RPBE//r2SCAN+rVV10 gives the removal of one surface atom as SiI(g) on originally adsorbate-free Si(111) in the (2×2) adatom/rest-atom reconstruction, with 2.6 I nm⁻² added by adsorption (A = 1.53 nm² per surface cell) (remark: not checked against measurements; a rebuilt layer, which a real surface needn't reach; an upper bound) a removal energy at the easiest site found, with any ligands taken from the surface of 4.15 eV.
LAK on r2SCAN geometries predicts that an O atom (bonded to 1 In, 1 Ga and 1 Zn at 1.83 to 2.06 Å) in amorphous In-Ga-Zn-O (In:Ga:Zn = 4:1:1) (quenched structure 7, no defects) (remark: such values missed their lab check; a learned potential made the glass) has a ¹⁷O quadrupolar coupling constant C_Q of 4.88 MHz.
RPBE on rescaled rev-vdW-DF2 geometries predicts that Ir_Al in CuAl₂(001) (θ phase, Al termination, depth 2.3 Å) (remark: the same calculation in rev-vdW-DF2 missed its lab check on pure metals) has a substitutional energy of Ir at the Al site (μ_Ir and μ_Al from the pure solids) of -0.65 eV and an impurity segregation energy, E(this site) − E(same site type 4.7 Å deep) of -0.05 eV.
LC-ωPBE-D3(BJ)/SMD//B3LYP-D4 with no outer waters gives the aqueous conversion of [CeO(C2H5NO2)(H2O)5]²⁺ (pentagonal bipyramidal, singlet, ligand bound by 1 carboxyl O, protonated at amine N) to [CeO(C2H5NO2)(H2O)4]²⁺ (pentagonal bipyramidal, singlet, ligand bound by 2 carboxyl O, protonated at amine N) (balanced by liquid water; ligand, in any protonation state: glycinate) (remark: not checked against measurements) a standard Gibbs energy change (ΔG°, 25 °C) of -9.2 kJ/mol.
RPBE//rev-vdW-DF2 predicts that H₂(ads) → 2 H(ads) on Al/Sc-terminated Al₃Sc(111), Cl precoverage 8.6 nm⁻² (lateral cell area: 1.16 nm²) has an E_TS − E_IS, with the adsorbed reactant as initial state of 0.90 eV, a reverse E_a relative to isolated adsorbed products of 1.16 eV and a transition-state energy relative to the gas-phase reactant of 0.92 eV.
PBEsol gives diffusion of the interstitial O along the coincidence interface of Al3Sc(111) with Ru(0001) (matched at 3:13 surface cells, rotated by 16.1°, Ru strained by 2.7% and 2.7%) (remark: the same calculation in r2SCAN missed its lab check; an idealized interface) an activation energy for migration along [10-1] of 0.55 eV, an activation energy for migration along [-12-1] of 0.55 eV, a lowest activation energy for migration along the boundary minus that in the bulk of 0.12 eV and a migration barrier in the easiest direction minus the bulk's, plus the segregation energy of -0.42 eV.
r2SCAN molecular dynamics predicts that a recoiling Si atom in SiC (space group P63mc) (4H polytype, on one of the polytype's inequivalent sites, bonded to 4 C, 192-atom cell at 0 K, kicked along [1 -0.61 -0.39 0.7], 33° from pointing at a bonded neighbour, on a line that passes 0.7 Å from the Si atom 3.0 Å ahead, one trajectory after a recoil of 81 eV) has a time to peak potential energy of 59.0 fs, a displacement of the primary knock-on atom from its lattice site at maximum potential energy of 2.97 angstrom, a minimum C–C pair separation r_min attained in the simulation box of 1.24 angstrom, a minimum C–Si distance reached in the cell of 1.27 angstrom and a minimum Si–Si pair separation r_min attained in the simulation box of 1.39 angstrom.
r2SCAN+rVV10//rev-vdW-DF2 gives the reaction Ni(iPr-amd)2* → Ni(CH₃CH(CH₂)NC(CH₃)NCH(CH₃)CH₃)(iPr-amd)* + H* on Al/Ni-terminated NiAl(110) precovered with 2.4 CH₃ per nm² (1.64 nm² cell, iPr-amd: N,N'-diisopropylacetamidinate) (remark: the same calculation in rev-vdW-DF2 missed its lab check on clean surfaces' barriers; the clean surface was searched harder than the layer; DFT didn't follow the whole path; it binds differently on the clean surface) a ΔE_TS relative to the clean surface (gas-phase reference for both) of -0.02 eV.
r2SCAN+rVV10 predicts that the band of the bend of OH bonded to Si (the higher in wavenumber of 2 such; one mode per cell) at the reacting site after the step O-H* + SiMe3(OMe) → O-SiMe2(OMe)* + CH4 on low-cristobalite SiO₂(101) (single-silanol coverage: 4.9 nm⁻²) (A_cell = 1.6 nm²) (remark: such values missed their lab check in r2SCAN+rVV10; the product may have lower forms) has a harmonic vibrational wavenumber ν̃ of 1077 1/cm and a harmonic band position after H → D exchange of 814 1/cm.
HISS predicts that W_Ga point defect close to the interface of amorphous Al₂O₃ on amorphous InGa₃Zn₂O₈ (6.4 Å from interface 1 on the amorphous InGa₃Zn₂O₈ side) (remark: one site in one model; shallow levels aren't counted; includes a wider rearrangement of the stack) has a lowest-formation-energy charge state with the Fermi level at the valence band edge of amorphous InGa₃Zn₂O₈ of 3 e and a charge state of lowest formation energy at the conduction band minimum of amorphous InGa₃Zn₂O₈ of 2 e.
optB88-vdW//rev-vdW-DF2 gives the reaction CH3CH2I* → CH2CH2I* + H* on Ru(0001) precovered with 1.3 dmbd per nm² (1.59 nm² cell, dmbd: 2,3-dimethylbutadiene) (remark: the same calculation in rev-vdW-DF2 missed its lab check on clean surfaces' barriers; a reactant or product has no intact minimum; further bonds break past the saddle) an E_TS − E_IS, with the adsorbed reactant as initial state of 0.14 eV.
r2SCAN gives the recoil ejection of SiF from the surface of Si₀.₅Ge₀.₅(100)-(2×1):H, one H per dimer atom, with an F areal density of 1.6 nm⁻² replacing H (SiF kicked collectively along the outward normal, 1 Si–Si + 2 Si–Ge bonds to the surface, Si depth 1.55 Å below the top atom, cell area 1.22 nm², 0 K) (remark: Bader's method divides the host's own bonds unreliably) a Bader charge on the kicked Si atom before the kick of 1.00 e, a pre-recoil average Bader net charge of the germanium atoms bonded to it of -0.02 e and a pre-recoil average Bader net charge of the silicon atoms bonded to it of 0.12 e.